Calculated properties

With PET-OMat-S (machine-learned potential), we obtain for Cu2ScAlCl8 (No. 5) a G_Hill of 4.93 GPa, an aggregate Young's modulus Y (VRH) of 11.48 GPa, an ω_max(Γ) of the simulation cell of 468.8 cm⁻¹, an energy relative to the composition-weighted average of CuScCl4 and CuAlCl4 in their I-4 forms of 0.373 meV per atom, a Poisson's ratio (Hill) of 0.164 and a polycrystalline P-wave velocity of 2.283 km s⁻¹. With SevenNet-0 (machine-learned potential), we obtain for CuTe (No. 136) a min. optical phonon freq. at Γ (imag. as negative) of 18.64 cm⁻¹. With DFT-PBEsol, we obtain for BaMgAsH (No. 156) an average electron effective mass of 0.28 m0. With rev-vdW-DF2, we obtain for Ga3AlP2As2 (No. 160) (remark: doubtful: it includes the strain energy of another functional's geometry) a formation enthalpy of -0.40 eV/atom.